formula & space group & system & functional & result \\
\hline
AlBP2 & P-3m1 & at 6 GPa & PBE+D3(BJ) & calculated E$_{g}$ 0.00 eV \\
InGaNAs & Pm & +1% uniaxial strain along [010] & PBEsol & average volume per atom 18.6 Å³ per atom \\
Pd$_{2}$In & P6$_{3}$/mmc & at 6 GPa & PBE & average volume per atom 16.5 Å³ per atom \\
HfZrO$_{4}$ & P$\bar{4}$m2 & +1.6% uniaxial strain along [001] & PBE & average volume per atom 11.5 Å³ per atom \\